## tetragonal tungsten nitride (W2N) [I4_1/amd, #141], freestanding 1.18 nm thick membrane with (001) surface orientation, made, 18-atomic-layer film, top and bottom W-terminated, cut placed 0.14 Å above the next N layer, 300 K, current along whichever in-plane ⟨100⟩ axis conducts less
PBEsol on rescaled r2SCAN geometries results
remark: not checked against measurements
ballistic-limit G/W (chemical potential shift Δμ = -0.2 eV): 9.11 G₀/nm
ballistic-limit G/W (chemical potential shift Δμ = -0.1 eV): 9.35 G₀/nm
ballistic-limit G/W (chemical potential shift Δμ = +0.1 eV): 8.34 G₀/nm
ballistic-limit G/W (chemical potential shift Δμ = +0.2 eV): 7.93 G₀/nm